Calculated properties

compound	symmetry	case	theory	remark	result
Bi2SSe2(010) surface	Pnma, #62	6.1 Å thick film	HSE12	-	CBM depth below vacuum 3.33 eV
Ga7P4As2Sb	R3m, #160	silicon substitutional on gallium (site 3 of 7), 1 out of 21	r2SCAN	doubtful	substitutional energy 1.78 eV
GeSi2N4	P2_1/m, #11	gallium substitutional on silicon (site 2 of 2), 25% Ga-doped	HSE06	-	calculated largest energy gap near the Fermi level 3.598 eV; calculated energy gap between occupied and unoccupied states 0.000 eV; net magnetic moment of the simulation cell (spin only) 1 μ_B; max. atomic spin moment ms 0.390 μ_B
TaPt3S4Se4	P3m1	Te substituting for S (site 4 of 4), 1 in 12	MS1	-	density of states N(E) averaged over approximately EF ± 0.4 eV 0.185 states/eV per atom
RaI4	P-1, #2	bromine substitutional on iodine (site 2 of 4), 1 out of 24	sX-LDA	-	calculated largest energy gap near the Fermi level 1.939 eV; calculated energy gap between occupied and unoccupied states 1.939 eV
Sc7Cl12	R-3, #148	indium substitutional on scandium (6-fold site), 1 out of 14	PBEsol	-	density of states N(E) averaged over approximately EF ± 0.4 eV 0.674 states/eV per atom
KCuS	Pnma, #62	tellurium substitutional on sulfur, 1 out of 8	LDA	-	calculated largest energy gap near the Fermi level 1.786 eV; calculated energy gap between occupied and unoccupied states 1.786 eV
Mg2Cd3S4Te	R3m	-	PBEsol	-	elastic constant C13 36.96 GPa; elastic constant C33 87.16 GPa; elastic constant C44 12.41 GPa; Poisson's ratio (Voigt–Reuss–Hill average) 0.365; longitudinal wave speed cL in a polycrystal 4.256 km/s; aggregate shear-wave velocity VS 1.964 km/s
Li4RuH6	R-3c, #167	-	PBEsol+DMFT	-	largest long-lived d-shell local moment in the paramagnetic state 0.000 μ_B; maximum equal-time d-shell moment 1.164 μ_B
Hf2CoN2	I4/mmm	-	PBEsol+DMFT	-	largest long-lived d-shell local moment in the paramagnetic state 0.412 μ_B; maximum equal-time d-shell moment 1.409 μ_B; m*/m_band 1.793
OsRu2Pd4	C2/m	-	PBEsol	-	formation energy from the elements 0.14 eV atom⁻¹
SrIrGe3(100) surface	I4mm, #107	13.3 Å thick film	r²SCAN+SOC	doubtful: it includes the strain energy of another functional's geometry	surface energy 0.94 J/m²
Ti2Mn2IrCoGe2	P-4m2, #115	gold substitutional on cobalt, 1 out of 4	BEEF-vdW	doubtful: it includes the strain energy of another functional's geometry	substitutional energy 2.14 eV
SrMgAg	-	(100) film, about 9 Å thick (on the ordered crystal's own axes), with Hg for the outermost Ag	PBEsol	doubtful	density of states N(E) averaged over approximately EF ± 0.2 eV 0.816 states/eV per atom
In5GaAl2As8	Pm	neutral In vacancy (site 5 of 5), 32-atom cell	r2SCAN	-	average outward movement of the atoms coordinating the defect site -0.297 Å; greatest distance moved by any host atom 0.361 Å
chalcopyrite CuInTe2	-	cobalt substitutional on copper, 1 out of 8	PBEsol	doubtful: the moment doesn't fit the electron count, so bands are partly filled on this k-mesh	calculated energy gap between occupied and unoccupied states 0.000 eV